Calculated properties

defect of charge +2 consisting of holes self-trapped as a peroxide in a loosely packed amorphous InGaZnO4 network of density 4.75 g/cm³, VBM-site average
functional: HSE06
remark: a learned potential made the glass; not checked against measurements, and a related check on crystals missed
(2+/0) defect level below the bottom of the conduction band: 1.92 eV
(2+/0) defect level above the top of the valence band: 0.69 eV